Simulation summary

According to GGA-PBE, rhombohedral CuInSe₂ (R3m, #160) has a lattice constant a of 4.157 Å, a lattice constant c of 20.40 Å, a density of 5.489 g/cm³, a mean distance to the nearest neighbour of 2.502 Å and a shortest distance between two atoms of 2.435 Å. As measured, CuInSe2 (tetragonal, I-42d) has a density of 5.78 g/cm³.
At the GGA-PBEsol level, rhombohedral AuInSe₂ (R3m, #160) shows a lattice constant a of 4.301 Å and a lattice constant c of 20.48 Å.